Rh1 V1 in Cmmm
functional: r2SCAN
enthalpy of formation: -0.4 eV/atom

Ta2 Ti1 W3 in P-3m1
functional: r2SCAN
enthalpy of formation: 0.0 eV/atom

Ga3B2NAs4 in R3m
functional: SOGGA
enthalpy of formation: 0.0 eV/atom

Cd1 Se2 Te1 Zn2 in P3m1
functional: PBEsol+D3(BJ)
remark: doubtful: it includes the strain energy of another functional's geometry
enthalpy of formation: -0.4 eV/atom

La6As2PSb3 in C2/m
functional: r2SCAN
enthalpy of formation: -1.7 eV/atom

Bi1 Cu2 O4 Y1 in P-6m2, 2 + 2 superlattice
functional: PBEsol
enthalpy of formation: -1.7 eV/atom

Ag2ZnGeS4 in I-42m
functional: LDA
enthalpy of formation: -0.4 eV/atom
lab value: Ag2ZnGeS4 (phase not stated): formation enthalpy -449.2 kJ/mol (298.15 K, from equilibrium with GeS, GeS2 and ZnS, extrapolated from about 500 K, EMF of galvanic cells)

Ag1 Cu1 Si1 in F-43m
functional: r²SCAN+D3(BJ)
enthalpy of formation: 0.3 eV/atom

MoAg3 in Pmmm
functional: HSE06
enthalpy of formation: 0.6 eV/atom

Al1 Cs1 S2 in C2/c
functional: r2SCAN
enthalpy of formation: -1.6 eV/atom

C1 Ge2 Si7 in R3m
functional: PBEsol
enthalpy of formation: 0.2 eV/atom

Cu2 Si1 in Fm-3m
functional: PET-OMat-S (machine-learned potential)
enthalpy of formation: 0.1 eV/atom